Computed values

Within r2SCAN+rVV10, La<sub>3</sub>BiPO in P2<sub>1</sub>/m is found to have a La–O nearest-neighbor distance of 2.34 Å, a La–P nearest-neighbor distance of 2.92 Å and a La–Bi nearest-neighbor distance of 3.30 Å.
Within r2SCAN+U, Bi<sub>3</sub>MoO<sub>7</sub> in C2 is found to have a Mo–O nearest-neighbor distance of 1.77 Å and a Bi–O nearest-neighbor distance of 2.18 Å.